Computed values

Compound & Case & Method & Remark & ⁷¹Ga quadrupole coupling constant (C_Q) [MHz] \\
\hline
a-Ga-Zn-O (cation ratio Ga:Zn = 5:1) & Ga atom (bonded to 5 O at 1.83 to 2.05 Å), quenched, defect-free, sample ID 4 & LAK on r²SCAN geometries & such values missed their lab check; a learned potential made the glass & 13.7 \\
amorphous Ga$_2$O$_3$ & Ga atom (bonded to 4 O at 1.82 to 1.89 Å), quenched, defect-free, sample ID 5 & r²SCAN with semicore states & such values missed their lab check; a learned potential made the glass & 20.1 \\
In-Ga-Zn oxide (amorphous, 1:4:1 metal atomic ratio) & Ga atom (bonded to 5 O at 1.86 to 2.12 Å), quenched, defect-free, sample ID 7 & r²SCAN with semicore states & such values missed their lab check; a learned potential made the glass; the sign means little, as η is near 1 & -19.1 \\
a-In-Ga-O (cation ratio In:Ga = 1:5) & Ga atom (bonded to 5 O at 1.90 to 2.02 Å), quenched, defect-free, sample ID 5 & LAK on r²SCAN geometries & such values missed their lab check; a learned potential made the glass & 14.4 \\
a-Ga-Zn-O (cation ratio Ga:Zn = 2:1) & Ga atom (bonded to 4 O; 3.80 Å from the defect) at an O vacancy holding one H (charge +1; as H on metal; the missing O was bonded to 2 Ga and 1 Zn; nearest metals Ga at 1.9 Å, Zn at 2.0 Å, Ga at 2.5 Å, Ga at 2.5 Å and Zn at 3.5 Å) & LAK on r²SCAN geometries & such values missed their lab check; a learned potential made the glass; includes a lasting rearrangement of the glass & 19.5 \\
a-In-Ga-O (cation ratio In:Ga = 1:2) & Ga atom (bonded to 5 O; to 4 O without the defect; 2.97 Å from the defect) at an O vacancy with one H 3.6 Å away (charge -1; as H on metal; the missing O was bonded to 1 In and 2 Ga; the metals nearest to the vacant site are In at 1.5 Å, Ga at 1.7 Å, In at 2.5 Å, Ga at 3.0 Å and Ga at 3.3 Å) & LAK on r²SCAN geometries & such values missed their lab check; a learned potential made the glass; metals trap two of the electrons, and in HSE06 such forms are almost never as stable as charge +1 & -20.7 \\
a-Ga-Zn-O (cation ratio Ga:Zn = 1:1) & Ga atom (bonded to 4 O at 1.83 to 1.90 Å), quenched, defect-free, sample ID 3 & r²SCAN with semicore states & such values missed their lab check; a learned potential made the glass & 23.2 \\